[r2SCAN meta-GGA] Ga4InAu3La2 in P-4m2, #115: electrons per atom (filled shells, La 5d) = 2.1, band centre from the Fermi level (filled shells, La 5d) = -2.37 eV, electrons per atom (filled shells, La 4f) = 0.2, band centre from the Fermi level (filled shells, La 4f) = -1.75 eV, electrons per atom (filled shells, Au 5d) = 9.5, band centre from the Fermi level (filled shells, Au 5d) = -5.22 eV
[r2SCAN meta-GGA] Ti5PtBa6O18 in P3m1, #156: electrons per atom (filled shells, O 2p) = 5.1, band centre from the valence band top (filled shells, O 2p) = -2.54 eV
[r2SCAN+rVV10] Al2GaBiS6 in C2/c, #15: electrons per atom (filled shells, Bi 6s) = 1.9, band centre from the valence band top (filled shells, Bi 6s) = -9.49 eV, electrons per atom (filled shells, Bi 6p) = 2.1, electrons per atom (filled shells, Ga 4s) = 1.0, band centre from the valence band top (filled shells, Ga 4s) = -7.44 eV, electrons per atom (filled shells, Ga 4p) = 1.7
[r2SCAN meta-GGA] Zn4AuAg5 in C2/m, #12: electrons per atom (filled shells, Ag 4d) = 9.9, band centre from the Fermi level (filled shells, Ag 4d) = -4.85 eV, electrons per atom (filled shells, Au 5d) = 9.8, band centre from the Fermi level (filled shells, Au 5d) = -5.11 eV, electrons per atom (filled shells, Zn 3d) = 10, band centre from the Fermi level (filled shells, Zn 3d) = -7.81 eV
[r2SCAN meta-GGA] GaNi3B in P63/mmc, #194: electrons per atom (filled shells, Ni 3d) = 8.8, band centre from the Fermi level (filled shells, Ni 3d) = -2.08 eV, electrons per atom (filled shells, Ga 4s) = 1.3, band centre from the Fermi level (filled shells, Ga 4s) = -7.30 eV, electrons per atom (filled shells, Ga 4p) = 2.5, band centre from the Fermi level (filled shells, Ga 4p) = -3.77 eV
[r2SCAN meta-GGA] InMn4Nb in F-43m, #216: electrons per atom (filled shells, In 5p) = 2.7, band centre from the Fermi level (filled shells, In 5p) = -3.49 eV
[r2SCAN meta-GGA] IrRuLaGe2 in I-4m2, #119: electrons per atom (filled shells, La 5d) = 2.1, band centre from the Fermi level (filled shells, La 5d) = -2.89 eV, electrons per atom (filled shells, La 4f) = 0.2, band centre from the Fermi level (filled shells, La 4f) = -2.09 eV, electrons per atom (filled shells, Ru 4d) = 7.5, band centre from the Fermi level (filled shells, Ru 4d) = -2.38 eV
[r2SCAN+rVV10] C15H17F2NO in P-1, #2: electrons per atom (filled shells, C 2p) = 2.8, band centre from the valence band top (filled shells, C 2p) = -5.26 eV, electrons per atom (filled shells, H 1s) = 0.7, band centre from the valence band top (filled shells, H 1s) = -5.91 eV, electrons per atom (filled shells, O 2p) = 4.3, band centre from the valence band top (filled shells, O 2p) = -3.78 eV
[r2SCAN meta-GGA] PrLi3As2 in P-3m1, #164: electrons per atom (filled shells, Pr 5d) = 2.0, electrons per atom (filled shells, As 4s) = 1.6, band centre from the valence band top (filled shells, As 4s) = -10.24 eV, electrons per atom (filled shells, As 4p) = 4.4, band centre from the valence band top (filled shells, As 4p) = -2.18 eV
[r2SCAN meta-GGA] Cu4Pd5V in Pmma, #51: electrons per atom (filled shells, V 3d) = 3.7, band centre from the Fermi level (filled shells, V 3d) = -2.07 eV, electrons per atom (filled shells, Pd 4d) = 9.4, band centre from the Fermi level (filled shells, Pd 4d) = -2.96 eV, electrons per atom (filled shells, Cu 3d) = 9.8, band centre from the Fermi level (filled shells, Cu 3d) = -2.17 eV
[r2SCAN+U] Mo2La2O7 in Pnnm, #58: electrons per atom (filled shells, O 2p) = 4.8, band centre from the valence band top (filled shells, O 2p) = -3.62 eV
[r2SCAN meta-GGA] In9MgLa2 in P4/mmm, #123: electrons per atom (filled shells, La 5d) = 2.5, band centre from the Fermi level (filled shells, La 5d) = -2.18 eV, electrons per atom (filled shells, La 4f) = 0.1, band centre from the Fermi level (filled shells, La 4f) = -1.18 eV, electrons per atom (filled shells, In 5s) = 1.2, band centre from the Fermi level (filled shells, In 5s) = -5.17 eV
[r2SCAN meta-GGA] PdMnBaAs2 in I-4m2, #119: electrons per atom (filled shells, Ba 5p) = 6.0, band centre from the Fermi level (filled shells, Ba 5p) = -13.80 eV, electrons per atom (filled shells, Mn 3d) = 5.5, band centre from the Fermi level (filled shells, Mn 3d) = -3.17 eV, electrons per atom (filled shells, Pd 4d) = 9.3, band centre from the Fermi level (filled shells, Pd 4d) = -3.28 eV
[r2SCAN+rVV10] Fr3H2F in Immm, #71: electrons per atom (filled shells, H 1s) = 1.6, band centre from the valence band top (filled shells, H 1s) = -0.61 eV, electrons per atom (filled shells, F 2p) = 5.8, band centre from the valence band top (filled shells, F 2p) = -3.37 eV
[r2SCAN meta-GGA] AgAcF4 in P4/mmm, #123: electrons per atom (filled shells, F 2p) = 5.5, band centre from the valence band top (filled shells, F 2p) = -3.45 eV
[r2SCAN meta-GGA] Sc3Fe2B2N3 in I4/mmm, #139: electrons per atom (filled shells, Fe 3d) = 6.8, band centre from the Fermi level (filled shells, Fe 3d) = -2.55 eV, electrons per atom (filled shells, Sc 3d) = 1.5, band centre from the Fermi level (filled shells, Sc 3d) = -3.66 eV, electrons per atom (filled shells, B 2p) = 2.4, band centre from the Fermi level (filled shells, B 2p) = -4.61 eV
[r2SCAN meta-GGA] VNbTi2 in F-43m, #216: electrons per atom (filled shells, Ti 3d) = 2.9, band centre from the Fermi level (filled shells, Ti 3d) = -1.40 eV, electrons per atom (filled shells, Nb 4d) = 4.5, band centre from the Fermi level (filled shells, Nb 4d) = -1.76 eV, electrons per atom (filled shells, V 3d) = 3.8, band centre from the Fermi level (filled shells, V 3d) = -1.54 eV
[r2SCAN+rVV10] CaEu2AsBr3 in P4/mmm: electrons per atom (filled shells, As 4p) = 4.3, band centre from the Fermi level (filled shells, As 4p) = -2.36 eV, electrons per atom (filled shells, Br 4p) = 5.4, band centre from the Fermi level (filled shells, Br 4p) = -5.48 eV
[r2SCAN meta-GGA] Pd2GdNaF8 in I422, #97: electrons per atom (filled shells, F 2p) = 5.6, band centre from the valence band top (filled shells, F 2p) = -4.58 eV
[r2SCAN meta-GGA] Rh3In2S2 in R-3m: electrons per atom (filled shells, S 3p) = 4.3, band centre from the Fermi level (filled shells, S 3p) = -4.27 eV
[r2SCAN+rVV10] Rb3CmAt6 in C2, #5: electrons per atom (filled shells, At 6p) = 5.5, band centre from the valence band top (filled shells, At 6p) = -0.94 eV
[r2SCAN meta-GGA] GaMnCrC in P-3m1, #164: electrons per atom (filled shells, Cr 3d) = 5.1, band centre from the Fermi level (filled shells, Cr 3d) = -2.66 eV, electrons per atom (filled shells, Mn 3d) = 5.7, band centre from the Fermi level (filled shells, Mn 3d) = -2.75 eV, electrons per atom (filled shells, Ga 4s) = 1.1, band centre from the Fermi level (filled shells, Ga 4s) = -6.85 eV
[r2SCAN+rVV10] In2BaSe2S2 in Cccm, #66: electrons per atom (filled shells, Ba 5p) = 6.0, band centre from the valence band top (filled shells, Ba 5p) = -11.88 eV, electrons per atom (filled shells, In 5s) = 1.0, band centre from the valence band top (filled shells, In 5s) = -5.51 eV, electrons per atom (filled shells, In 5p) = 1.6, electrons per atom (filled shells, Se 4p) = 4.8
[r2SCAN meta-GGA] BaMoFeP2 in I-4m2: electrons per atom (filled shells, P 3p) = 4.0, band centre from the Fermi level (filled shells, P 3p) = -3.92 eV
[r2SCAN meta-GGA] PtNi2Mg8 in C2/m, #12: electrons per atom (filled shells, Ni 3d) = 9.2, band centre from the Fermi level (filled shells, Ni 3d) = -1.47 eV, electrons per atom (filled shells, Pt 5d) = 9.5, band centre from the Fermi level (filled shells, Pt 5d) = -3.39 eV
[r2SCAN meta-GGA] Ca3Au6Zn5 in Pmmn: electrons per atom (filled shells, Au 5d) = 9.8, band centre from the Fermi level (filled shells, Au 5d) = -4.82 eV, electrons per atom (filled shells, Zn 3d) = 10, band centre from the Fermi level (filled shells, Zn 3d) = -7.56 eV
[r2SCAN meta-GGA] Al8Au5Y2Si2 in Cmmm, #65: electrons per atom (filled shells, Y 4d) = 2.1, band centre from the Fermi level (filled shells, Y 4d) = -2.46 eV, electrons per atom (filled shells, Au 5d) = 9.5, band centre from the Fermi level (filled shells, Au 5d) = -6.19 eV, electrons per atom (filled shells, Al 3p) = 2.3, band centre from the Fermi level (filled shells, Al 3p) = -3.80 eV
[r2SCAN meta-GGA] Bi2FeSc8 in Immm, #71: electrons per atom (filled shells, Bi 6p) = 4.0, band centre from the Fermi level (filled shells, Bi 6p) = -3.67 eV
[r2SCAN+U] MnCoSm2O6 in P21/c, #14: electrons per atom (filled shells, Sm 5d) = 1.2, band centre from the valence band top (filled shells, Sm 5d) = -3.45 eV, electrons per atom (filled shells, Co 3d) = 7.1, band centre from the valence band top (filled shells, Co 3d) = -2.74 eV, electrons per atom (filled shells, Mn 3d) = 4.8, band centre from the valence band top (filled shells, Mn 3d) = -4.23 eV
[r2SCAN+rVV10] AuInTe2 in Pbcn: electrons per atom (filled shells, Au 5d) = 9.8, band centre from the valence band top (filled shells, Au 5d) = -3.04 eV, electrons per atom (filled shells, In 5s) = 1.2, band centre from the valence band top (filled shells, In 5s) = -5.42 eV, electrons per atom (filled shells, In 5p) = 1.8, electrons per atom (filled shells, Te 5s) = 1.8
[r2SCAN meta-GGA] In3PdSc12 in P4/mmm, #123: electrons per atom (filled shells, Sc 3d) = 1.8, band centre from the Fermi level (filled shells, Sc 3d) = -1.09 eV, electrons per atom (filled shells, Pd 4d) = 9.2, band centre from the Fermi level (filled shells, Pd 4d) = -3.32 eV, electrons per atom (filled shells, In 5s) = 1.3, band centre from the Fermi level (filled shells, In 5s) = -5.82 eV
[r2SCAN+rVV10] SnTiK2Cl8 in P2/m, #10: electrons per atom (filled shells, K 3p) = 6.0, band centre from the valence band top (filled shells, K 3p) = -12.78 eV, electrons per atom (filled shells, Ti 3d) = 2.4, electrons per atom (filled shells, Sn 5s) = 1.9, band centre from the valence band top (filled shells, Sn 5s) = -4.88 eV, electrons per atom (filled shells, Sn 5p) = 1.3